Relaxed structures from a DFT study of N on Si's site near the interface of SiO2 on Si(001)

They can include metastable forms and reference structures, such as a clean host or a free molecule. Learned potentials proposed many of the starting structures, and made any amorphous part.

A periodic cell (H6NO86Si165, charge -3), relaxed in r2SCAN:
258
Lattice="12.1738 0 0 0 12.1738 0 -0.3008 0.1299 29.8115" pbc="T T T"
O 1.141 8.231 0.058
Si 9.375 11.372 0.144
O 3.735 1.463 0.218
Si 2.66 8.886 0.397
Si 2.219 0.877 0.531
O 5.711 6.777 0.487
O 10.42 10.185 0.484
Si 5.087 2.352 0.631
Si 11.814 7.679 0.647
Si 11.783 3.866 0.666
Si 7.116 10.829 0.712
Si 7.393 6.894 0.826
Si 9.419 3.375 0.905
O 9.947 0.442 0.99
Si 3.79 4.305 1.304
Si 4.375 7.329 1.385
Si 2.432 10.94 1.692
Si 6.048 0.419 1.917
Si 0.949 2.35 1.909
Si 12.136 5.805 1.92
N 3.437 5.964 1.904
Si 11.015 9.497 1.88
Si 8.263 5.054 2.062
Si 7.379 8.869 2.06
Si 9.604 1.482 2.23
Si 2.018 6.318 2.996
Si 0.629 10.405 3.133
Si 4.232 11.635 3.122
Si 2.795 3.138 3.15
Si 6.362 4.254 3.183
Si 10.244 5.557 3.324
Si 5.526 8.128 3.291
Si 9.228 9.209 3.387
Si 7.778 0.777 3.45
Si 11.503 1.77 3.474
Si 1.322 8.427 4.346
Si 3.58 1.301 4.467
Si 6.06 6.154 4.56
Si 4.828 9.89 4.617
Si 7.196 2.646 4.707
Si 10.878 3.709 4.688
Si 2.376 4.821 4.713
Si 9.734 7.356 4.729
Si 8.504 11.054 4.682
Si -0.003 12.096 4.695
Si 11.662 7.958 5.914
Si 2.99 9.168 5.898
Si 1.825 0.667 5.952
Si 5.372 1.893 5.957
Si 0.529 4.313 6.041
Si 4.244 5.545 5.964
Si 7.847 6.747 6.007
Si 6.662 10.413 6.011
Si 9.057 3.112 6.053
Si 10.321 11.6 6.06
Si 6.02 0.078 7.335
Si 4.81 3.712 7.341
Si 3.61 7.366 7.314
Si 2.396 10.991 7.297
Si 9.702 1.277 7.383
Si 1.169 2.469 7.354
Si 8.469 4.941 7.396
Si -0.024 6.16 7.365
Si 7.257 8.571 7.369
Si 10.946 9.736 7.35
Si 7.855 0.667 8.715
Si 11.523 1.884 8.741
Si 2.994 3.101 8.713
Si 6.632 4.297 8.731
Si 10.314 5.552 8.728
Si 1.803 6.75 8.715
Si 5.428 7.949 8.721
Si 9.099 9.153 8.73
Si 0.575 10.416 8.706
Si 4.204 11.592 8.694
Si -0.045 0.061 10.09
Si 3.593 1.259 10.066
Si 7.264 2.483 10.101
Si 10.933 3.725 10.1
Si 2.405 4.922 10.093
Si 6.017 6.113 10.114
Si 9.674 7.325 10.12
Si 1.162 8.573 10.062
Si 4.819 9.781 10.077
Si 8.473 11.006 10.068
Si 5.421 1.856 11.429
Si 11.518 7.944 11.435
Si 2.988 9.155 11.42
Si 6.644 10.406 11.432
Si 10.29 11.634 11.433
Si 1.778 0.673 11.458
Si 9.093 3.121 11.455
Si 0.6 4.3 11.462
Si 4.203 5.509 11.505
Si 7.845 6.694 11.49
Si 6.028 0.055 12.812
Si 9.71 1.305 12.806
Si 4.831 3.647 12.834
Si -0.004 6.124 12.806
Si 3.561 7.359 12.841
Si 7.215 8.561 12.772
Si 10.862 9.776 12.758
Si 2.366 10.974 12.754
Si 1.211 2.495 12.879
Si 8.473 4.883 12.912
Si 9.018 9.204 14.12
Si 0.531 10.331 14.087
Si 4.172 11.558 14.131
Si 7.861 0.746 14.163
Si 11.524 1.905 14.215
Si 10.383 5.53 14.195
Si 5.402 7.989 14.164
Si 3.077 3.013 14.287
Si 6.6 4.234 14.275
Si 1.767 6.706 14.258
Si 8.398 11.064 15.448
Si -0.074 12.152 15.422
Si 6.003 6.172 15.495
Si 9.745 7.416 15.459
Si 3.605 1.103 15.635
Si 10.944 3.72 15.633
Si 2.526 4.893 15.605
Si 1.081 8.555 15.565
Si 4.795 9.786 15.56
Si 7.181 2.395 15.747
Si 7.963 6.596 16.668
Si 10.31 11.434 16.726
Si 1.794 0.087 16.814
Si 2.858 9.354 16.838
Si 6.463 10.923 16.786
Si 8.911 3.566 16.886
Si 0.704 4.31 16.922
Si 11.286 8.477 16.902
Si 5.567 1.042 16.991
Si 4.331 5.57 17.024
O 8.317 5.076 17.179
O 10.772 9.968 17.313
O 2.351 10.817 17.375
O 0.437 5.755 17.639
H 4.834 4.363 17.752
H 10.063 0.152 17.893
O 7.848 7.606 17.958
O 1.256 0.739 18.222
O 1.048 3.338 18.205
O 3.087 8.42 18.197
O 6.892 10.146 18.199
O 9.257 3.119 18.44
O 11.408 7.847 18.419
Si 4.149 7.281 18.679
Si 7.026 8.667 18.841
Si 11.747 6.342 18.858
Si 1.575 2.074 19.05
O 10.389 5.494 19.029
O 5.538 8.061 19.03
Si 4.62 1.348 19.179
O 3.185 2.154 19.266
Si 9.673 4.171 19.602
O 4.395 12.016 19.814
O 5.6 2.178 20.186
O 0.443 6.299 20.21
O 3.71 6.692 20.173
O 7.818 8.808 20.251
O 0.765 1.98 20.461
O 10.741 3.435 20.539
O 8.401 4.662 20.453
H 2.197 10.962 20.554
O 6.047 5.69 20.831
O 7.971 1.447 21.024
Si 3.499 11.408 21.042
O 10.568 0.877 21.146
H 2.409 7.92 21.106
Si 11.518 2.202 21.195
O 8.719 11.134 21.151
Si 4.701 6.355 21.433
Si 6.539 2.028 21.487
Si 7.267 4.915 21.548
Si 9.083 0.447 21.64
Si 8.126 9.689 21.568
Si 0.546 6.917 21.692
O 1.745 7.995 21.801
O 4.24 10.168 21.781
O 11.326 7.644 22.047
O 3.307 0.431 22.128
O 6.756 3.494 22.141
O 5.079 7.721 22.195
O 6.746 9.819 22.394
O 4.039 5.292 22.459
O 9.216 9.031 22.546
O 5.838 1.065 22.6
Si 5.252 9.261 22.644
O 11.744 2.632 22.744
O 0.753 5.675 22.71
O 7.743 5.831 22.8
O 8.952 0.582 23.25
Si 4.31 1.161 23.16
O 3.932 2.724 23.187
Si 10.404 8.205 23.234
O 9.89 4.518 23.267
Si 3.867 4.246 23.688
Si 10.957 3.472 23.884
Si 8.91 5.64 23.909
O 9.746 7.002 24.098
Si 1.037 5.27 24.242
O 4.98 9.334 24.243
O 2.412 4.456 24.338
O 11.321 9.063 24.26
O 11.166 0.117 24.467
O 4.18 0.426 24.599
Si 9.761 0.901 24.605
O 10.088 2.47 24.794
O -0.143 4.29 24.767
O 1.599 11.983 24.842
O 4.942 4.467 24.884
O 1.112 6.59 25.142
O 8.322 5.204 25.336
O 4.731 6.979 25.311
Si 5.417 8.434 25.526
Si 0.149 12.077 25.565
Si 2.998 12.23 25.645
O 7.048 8.43 25.657
O 8.926 0.451 25.88
Si 11.176 9.294 25.87
Si 4.852 5.558 26.093
O 9.574 9.385 26.08
O -0.229 10.667 26.295
O 0.224 1.216 26.535
O 3.233 10.908 26.515
Si 1.097 7.273 26.608
O 2.266 8.391 26.6
Si 8.063 9.248 26.645
O 2.823 1.305 26.659
O 11.847 8.068 26.71
Si 7.724 5.096 26.836
O 7.431 10.731 26.817
O 6.227 5.705 26.92
O 4.816 8.985 26.923
O 3.648 5.175 27.093
O 7.508 3.534 27.161
Si 3.297 9.467 27.229
Si 8.191 12.109 27.209
Si 1.475 1.818 27.422
O 1.607 3.438 27.494
O 1.33 6.102 27.72
O 7.152 1.038 27.756
O 8.681 5.9 27.867
Si 2.336 4.818 28.013
O 8.182 8.501 28.056
Si 7.174 2.535 28.393
O 9.28 11.799 28.357
O 1.246 1.086 28.841
O 2.994 9.583 28.793
Si 8.707 7.204 28.896
O 5.728 2.753 29.093
H 11.868 4.16 29.051
H 6.083 10.569 29.284
O 8.386 2.764 29.417
O 10.269 7.462 29.367
O 2.729 4.631 29.561

A periodic cell (H6NO86Si165, charge -3), relaxed in r2SCAN:
258
Lattice="12.1738 0 0 0 12.1738 0 -0.3008 0.1299 29.8115" pbc="T T T"
O 1.098 8.329 0.035
O 3.825 1.355 0.184
Si 9.355 11.308 0.164
Si 2.26 0.968 0.479
Si 2.616 8.858 0.484
O 10.385 10.107 0.494
Si 5.176 2.207 0.586
Si 7.65 6.638 0.608
Si 11.843 7.703 0.614
Si 11.911 3.942 0.717
Si 7.094 10.714 0.7
Si 9.548 3.34 0.944
O 9.953 0.336 1.06
N 4.232 5.691 1.593
Si 2.385 10.991 1.692
Si 6.082 0.325 1.915
Si 1.138 2.484 1.917
Si 4.672 4.139 1.865
Si 3.641 7.175 1.929
Si 7.238 8.639 1.894
Si 10.942 9.447 1.91
Si 12.143 5.896 1.994
Si 8.469 5.045 2.107
Si 9.688 1.445 2.247
Si 4.203 11.66 3.148
Si 2.965 3.203 3.245
Si 0.545 10.463 3.153
Si 6.583 4.334 3.297
Si 1.764 6.729 3.303
Si 5.383 8.093 3.251
Si 9.059 9.129 3.317
Si 7.812 0.752 3.44
Si 11.621 1.835 3.45
Si 10.309 5.577 3.421
Si 3.554 1.306 4.549
Si 6.017 6.219 4.604
Si 1.115 8.615 4.572
Si 4.793 9.887 4.618
Si 7.207 2.58 4.742
Si 10.93 3.716 4.723
Si 2.376 4.952 4.697
Si 8.463 11.007 4.657
Si -0.025 12.153 4.717
Si 9.675 7.384 4.759
Si 1.803 0.66 6.013
Si 5.356 1.895 6.001
Si 4.22 5.577 6.007
Si 7.81 6.766 6.041
Si 11.521 8.035 6.042
Si 2.958 9.219 5.957
Si 6.619 10.428 6.016
Si 10.276 11.61 6.042
Si 9.07 3.127 6.06
Si 0.567 4.344 6.066
Si 6.007 0.084 7.372
Si 9.676 1.284 7.389
Si 1.165 2.491 7.384
Si 4.792 3.73 7.367
Si 8.448 4.949 7.411
Si -0.056 6.181 7.392
Si 3.582 7.397 7.355
Si 7.218 8.597 7.395
Si 10.876 9.812 7.434
Si 2.373 11.012 7.375
Si 7.837 0.686 8.737
Si 11.503 1.897 8.744
Si 2.984 3.115 8.742
Si 10.287 5.561 8.75
Si 1.773 6.771 8.741
Si 4.191 11.617 8.74
Si 6.614 4.313 8.753
Si 5.4 7.976 8.755
Si 9.042 9.187 8.778
Si 0.545 10.437 8.758
Si -0.068 0.091 10.12
Si 3.581 1.281 10.096
Si 7.243 2.501 10.119
Si 10.907 3.729 10.111
Si 2.385 4.938 10.108
Si 5.997 6.131 10.129
Si 9.646 7.341 10.136
Si 1.134 8.586 10.093
Si 4.796 9.802 10.11
Si 8.434 11.037 10.106
Si 2.961 9.169 11.443
Si 1.758 0.692 11.483
Si 5.406 1.875 11.456
Si 9.072 3.137 11.475
Si 0.58 4.31 11.474
Si 4.181 5.526 11.521
Si 7.823 6.71 11.511
Si 11.489 7.956 11.459
Si 6.614 10.428 11.47
Si 10.265 11.653 11.458
Si 6 0.076 12.843
Si 9.682 1.322 12.826
Si -0.028 6.13 12.817
Si 7.193 8.577 12.797
Si 10.838 9.792 12.773
Si 2.34 10.989 12.773
Si 1.195 2.511 12.895
Si 4.814 3.666 12.856
Si 8.452 4.896 12.929
Si 3.539 7.376 12.858
Si 8.998 9.218 14.131
Si 0.508 10.341 14.095
Si 4.143 11.573 14.147
Si 7.836 0.766 14.178
Si 11.503 1.918 14.211
Si 10.364 5.536 14.2
Si 5.379 7.999 14.178
Si 3.059 3.031 14.296
Si 6.583 4.248 14.292
Si 1.745 6.718 14.259
Si -0.096 12.167 15.422
Si 5.976 6.184 15.509
Si 9.725 7.423 15.457
Si 8.376 11.082 15.456
Si 3.591 1.119 15.647
Si 10.927 3.721 15.639
Si 2.507 4.907 15.613
Si 1.058 8.563 15.574
Si 4.774 9.798 15.568
Si 7.152 2.41 15.764
Si 7.944 6.609 16.669
Si 10.291 11.451 16.736
Si 1.772 0.112 16.817
Si 2.834 9.364 16.846
Si 6.443 10.937 16.794
Si 8.895 3.571 16.895
Si 0.685 4.321 16.931
Si 11.26 8.477 16.909
Si 5.54 1.056 17.018
Si 4.304 5.585 17.038
O 8.302 5.084 17.152
O 10.748 9.975 17.288
O 2.326 10.835 17.35
O 0.377 5.779 17.591
H 4.795 4.359 17.738
H 10.052 0.167 17.905
O 7.837 7.633 17.938
O 1.234 0.77 18.21
O 1.056 3.362 18.208
O 3.063 8.429 18.194
O 6.877 10.166 18.196
O 9.245 3.118 18.433
O 11.365 7.853 18.419
Si 4.132 7.298 18.692
Si 7.015 8.684 18.841
Si 11.719 6.345 18.852
O 10.366 5.49 19.02
O 5.524 8.081 18.994
Si 1.573 2.091 19.061
Si 4.603 1.32 19.22
O 3.186 2.156 19.254
Si 9.666 4.16 19.612
O 4.345 11.986 19.814
O 5.602 2.126 20.21
O 0.466 6.294 20.158
O 3.706 6.704 20.169
O 7.814 8.822 20.232
O 8.381 4.631 20.438
O 0.774 1.98 20.462
O 10.763 3.425 20.504
H 2.162 10.961 20.592
O 6.04 5.679 20.798
O 10.575 0.88 21.141
O 7.982 1.448 21.051
H 2.42 7.954 21.104
Si 3.479 11.37 21.075
Si 11.526 2.203 21.204
O 8.717 11.136 21.155
Si 4.695 6.328 21.432
Si 6.542 2.003 21.524
Si 7.25 4.903 21.54
Si 0.539 6.941 21.642
Si 8.113 9.692 21.567
Si 9.096 0.443 21.663
O 1.691 8.071 21.721
O 4.219 10.1 21.751
O 11.288 7.635 21.939
O 6.731 3.488 22.135
O 3.339 0.375 22.173
O 5.075 7.686 22.203
O 4.014 5.229 22.388
O 6.721 9.814 22.361
O 9.19 9.002 22.522
O 5.862 1.026 22.631
O 11.771 2.656 22.731
O 0.772 5.714 22.654
Si 5.241 9.232 22.653
O 7.738 5.833 22.765
Si 4.335 1.108 23.218
O 3.95 2.667 23.186
O 9.848 4.458 23.201
Si 10.4 8.174 23.171
O 8.992 0.57 23.268
Si 3.85 4.203 23.651
Si 10.962 3.491 23.869
Si 8.909 5.606 23.874
O 9.777 6.953 24.026
O 2.368 4.389 24.231
Si 1.055 5.301 24.195
O 11.338 9.037 24.161
O 4.99 9.34 24.244
O 11.271 0.106 24.365
Si 9.868 0.874 24.595
O 4.224 0.365 24.651
O -0.186 4.395 24.711
O 10.156 2.45 24.789
O 4.938 4.479 24.801
O 1.679 11.877 24.863
O 1.233 6.632 25.057
O 8.341 5.154 25.287
O 4.708 6.992 25.256
Si 5.415 8.419 25.535
Si 0.199 12.008 25.517
O 7.045 8.433 25.671
Si 3.04 12.178 25.718
Si 11.174 9.245 25.779
O 9.112 0.376 25.897
Si 4.833 5.557 26.037
O 9.57 9.346 25.956
O -0.245 10.613 26.224
O 0.232 1.12 26.503
Si 1.118 7.258 26.559
O 11.839 8.012 26.586
O 2.24 8.429 26.645
Si 8.095 9.248 26.624
O 2.829 1.297 26.656
O 3.255 10.911 26.678
Si 7.75 5.155 26.811
O 6.249 5.721 26.772
O 7.492 10.749 26.792
O 4.822 8.962 26.932
O 3.591 5.161 26.953
O 1.467 3.459 27.142
O 7.583 3.606 27.214
Si 8.289 12.102 27.201
Si 1.45 1.863 27.334
Si 3.318 9.424 27.318
O 1.292 6.075 27.63
O 7.305 1.091 27.697
O 8.801 6.006 27.701
Si 2.278 4.73 27.905
O 8.309 8.561 28.054
Si 7.277 2.563 28.4
O 9.314 11.764 28.398
O 1.247 1.242 28.824
Si 8.927 7.235 28.813
O 3.099 9.428 28.91
O 5.814 2.634 29.082
H -0.241 4.296 29.102
O 10.513 7.503 29.179
H 6.065 10.62 29.231
O 2.561 4.303 29.365
O 8.476 2.784 29.453
O 6.239 6.033 29.592

A periodic cell (H6NO86Si165, charge -2, net moment 1 μB), relaxed in r2SCAN:
258
Lattice="12.1738 0 0 0 12.1738 0 -0.3008 0.1299 29.8115" pbc="T T T"
O 1.141 8.231 0.074
Si 9.374 11.376 0.141
O 3.741 1.482 0.246
Si 2.661 8.89 0.393
Si 2.226 0.885 0.533
O 5.709 6.767 0.499
O 10.415 10.184 0.484
Si 5.094 2.376 0.647
Si 11.811 7.679 0.649
Si 11.785 3.867 0.666
Si 7.115 10.835 0.713
Si 7.392 6.894 0.827
Si 9.423 3.373 0.908
O 9.95 0.437 0.998
Si 3.757 4.317 1.29
Si 4.373 7.331 1.387
Si 2.435 10.946 1.691
Si 6.052 0.427 1.923
Si 0.946 2.351 1.911
Si 12.132 5.806 1.922
N 3.427 5.971 1.913
Si 11.011 9.499 1.878
Si 8.267 5.05 2.064
Si 7.374 8.871 2.06
Si 9.606 1.478 2.233
Si 2.01 6.307 3.009
Si 0.63 10.405 3.129
Si 4.236 11.636 3.123
Si 2.792 3.139 3.152
Si 6.374 4.242 3.192
Si 10.242 5.554 3.327
Si 5.526 8.123 3.296
Si 9.227 9.207 3.387
Si 7.781 0.774 3.456
Si 11.505 1.768 3.476
Si 1.335 8.428 4.337
Si 3.583 1.302 4.465
Si 6.064 6.145 4.559
Si 4.832 9.89 4.617
Si 7.205 2.642 4.715
Si 10.879 3.706 4.689
Si 2.379 4.814 4.725
Si 9.733 7.353 4.728
Si 8.507 11.051 4.682
Si 0.001 12.095 4.695
Si 11.67 7.944 5.904
Si 2.996 9.167 5.898
Si 1.83 0.663 5.953
Si 5.374 1.892 5.956
Si 0.527 4.308 6.045
Si 4.25 5.54 5.967
Si 7.848 6.742 6.007
Si 6.666 10.411 6.011
Si 9.064 3.109 6.059
Si 10.326 11.596 6.058
Si 6.023 0.075 7.336
Si 4.813 3.708 7.346
Si 3.614 7.362 7.317
Si 10.96 9.733 7.341
Si 2.399 10.989 7.301
Si 9.708 1.272 7.385
Si 1.171 2.463 7.355
Si 8.473 4.938 7.4
Si -0.022 6.155 7.368
Si 7.26 8.567 7.369
Si 7.859 0.664 8.712
Si 11.527 1.879 8.741
Si 2.995 3.099 8.712
Si 6.636 4.293 8.733
Si 10.316 5.549 8.731
Si 1.807 6.746 8.716
Si 5.433 7.946 8.723
Si 9.109 9.145 8.722
Si 0.58 10.412 8.707
Si 4.209 11.588 8.695
Si -0.041 0.058 10.091
Si 3.595 1.256 10.062
Si 7.268 2.479 10.1
Si 10.937 3.719 10.098
Si 2.408 4.918 10.093
Si 6.02 6.109 10.113
Si 9.677 7.322 10.12
Si 1.166 8.569 10.061
Si 4.822 9.777 10.075
Si 8.481 11.002 10.059
Si 5.424 1.853 11.428
Si 11.521 7.942 11.436
Si 2.99 9.151 11.418
Si 6.65 10.401 11.428
Si 10.292 11.632 11.433
Si 1.781 0.67 11.458
Si 9.096 3.119 11.455
Si 0.604 4.297 11.463
Si 4.205 5.506 11.505
Si 7.848 6.692 11.49
Si 9.711 1.303 12.806
Si 4.834 3.643 12.836
Si -0.003 6.12 12.806
Si 3.563 7.357 12.841
Si 7.218 8.559 12.773
Si 10.864 9.774 12.757
Si 2.368 10.97 12.752
Si 6.031 12.225 12.808
Si 1.215 2.492 12.877
Si 8.475 4.88 12.911
Si 9.02 9.203 14.117
Si 0.534 10.329 14.082
Si 4.174 11.554 14.127
Si 7.861 0.747 14.158
Si 11.526 1.905 14.208
Si 10.383 5.527 14.191
Si 5.403 7.986 14.161
Si 3.078 3.013 14.284
Si 6.603 4.233 14.275
Si 1.769 6.704 14.253
Si 8.397 11.065 15.443
Si -0.071 12.152 15.414
Si 6 6.171 15.494
Si 9.745 7.414 15.454
Si 3.609 1.1 15.63
Si 10.945 3.717 15.633
Si 2.526 4.891 15.605
Si 1.081 8.552 15.562
Si 4.797 9.783 15.556
Si 7.179 2.394 15.745
Si 7.963 6.599 16.666
Si 10.311 11.436 16.721
Si 1.794 0.091 16.813
Si 2.858 9.35 16.836
Si 6.464 10.921 16.786
Si 8.911 3.564 16.889
Si 0.702 4.313 16.927
Si 11.286 8.471 16.9
Si 5.564 1.044 16.994
Si 4.329 5.569 17.025
O 8.317 5.075 17.159
O 10.771 9.965 17.292
O 2.352 10.817 17.357
O 0.431 5.761 17.631
H 4.83 4.353 17.737
H 10.068 0.156 17.887
O 7.85 7.61 17.951
O 1.256 0.742 18.216
O 1.048 3.336 18.2
O 3.086 8.415 18.19
O 6.893 10.146 18.194
O 9.251 3.12 18.441
O 11.402 7.847 18.415
Si 4.15 7.28 18.683
Si 7.028 8.668 18.843
Si 11.742 6.342 18.86
O 10.386 5.491 19.018
O 5.539 8.062 19.018
Si 1.574 2.074 19.052
Si 4.618 1.345 19.186
O 3.186 2.155 19.255
Si 9.672 4.17 19.607
O 4.388 12.012 19.807
O 5.602 2.176 20.183
O 0.441 6.301 20.206
O 3.711 6.691 20.172
O 7.817 8.811 20.249
O 0.765 1.978 20.46
O 10.748 3.435 20.531
O 8.402 4.664 20.455
H 2.194 10.961 20.555
O 6.048 5.693 20.828
O 7.973 1.451 21.022
Si 3.496 11.407 21.044
O 10.567 0.878 21.144
H 2.409 7.925 21.108
O 8.716 11.137 21.149
Si 11.518 2.201 21.197
Si 4.702 6.355 21.436
Si 6.54 2.029 21.488
Si 7.266 4.917 21.549
Si 9.082 0.449 21.641
Si 8.125 9.692 21.569
Si 0.545 6.917 21.691
O 1.739 8 21.797
O 4.239 10.17 21.781
O 11.323 7.639 22.048
O 3.307 0.437 22.121
O 6.752 3.496 22.138
O 5.077 7.724 22.192
O 6.745 9.819 22.393
O 4.041 5.292 22.461
O 9.217 9.032 22.542
O 5.837 1.066 22.598
Si 5.251 9.263 22.646
O 11.741 2.634 22.743
O 0.758 5.672 22.703
O 7.74 5.833 22.801
Si 4.308 1.163 23.159
O 3.932 2.726 23.189
Si 10.402 8.205 23.234
O 8.949 0.585 23.25
O 9.888 4.521 23.266
Si 3.867 4.247 23.692
Si 10.955 3.475 23.885
Si 8.907 5.642 23.91
O 9.741 7.005 24.1
Si 1.037 5.272 24.238
O 4.979 9.333 24.244
O 2.413 4.461 24.342
O 11.317 9.065 24.259
O 11.157 0.119 24.476
O 4.176 0.423 24.595
Si 9.754 0.907 24.608
O 10.085 2.474 24.795
O -0.143 4.293 24.765
O 1.592 11.99 24.841
O 4.941 4.467 24.89
O 1.107 6.596 25.134
O 8.32 5.205 25.338
O 4.729 6.98 25.318
Si 5.415 8.436 25.529
Si 0.143 12.078 25.568
Si 2.993 12.233 25.641
O 7.044 8.432 25.665
O 8.91 0.464 25.881
Si 11.171 9.297 25.868
Si 4.85 5.559 26.097
O 9.57 9.393 26.081
O -0.229 10.666 26.298
O 0.221 1.213 26.544
O 3.224 10.913 26.517
Si 1.09 7.277 26.6
O 2.259 8.394 26.602
Si 8.06 9.254 26.647
O 2.822 1.311 26.655
O 11.839 8.069 26.709
Si 7.722 5.097 26.836
O 7.427 10.735 26.827
O 6.225 5.703 26.926
O 4.81 8.99 26.924
O 3.646 5.176 27.102
O 7.511 3.536 27.169
Si 3.291 9.472 27.224
Si 8.183 12.116 27.211
Si 1.475 1.82 27.419
O 1.6 3.44 27.495
O 1.32 6.105 27.714
O 7.144 1.04 27.772
O 8.679 5.901 27.871
Si 2.325 4.823 28.004
O 8.184 8.508 28.061
Si 7.176 2.539 28.401
O 9.277 11.808 28.358
O 1.261 1.092 28.846
O 2.991 9.586 28.792
Si 8.705 7.206 28.893
O 5.736 2.772 29.114
H 11.87 4.163 29.053
H 6.073 10.573 29.291
O 8.392 2.761 29.424
O 10.265 7.459 29.377
O 2.702 4.644 29.562
